Computed values

Compound  Case  Theory  Remark  Activation energy of the reverse reaction [eV]
α-SiO2 (cristobalite) (101) with 4.9 surface Si-CH3 moieties per nm²  etch step (*O)3Si(CH3) + HF(g) → (*O)2SiF(CH3) + *OH (HF breaking the Si-O back bond), 1.63 nm² surface cell  HSE06-D3(BJ)//r²SCAN+rVV10 with a ωB97M-V cluster correction  r2SCAN+rVV10 missed its lab check on barriers; a higher saddle may lie on the way; the saddle covers only a later part of the step; the saddle covers only part of the step  0.31